Computed values

* monoclinic HfO2 in P21/c, Mg on Hf's site next to a vacancy of O: r2SCAN (remark: the host may rearrange around Mg_Hf–v_O(+2)) complex binding energy (Mg_Hf^{×} + V_O^{••} -> (Mg_Hf–V_O)^{••}, energy cost of separating the pair) 1.04 eV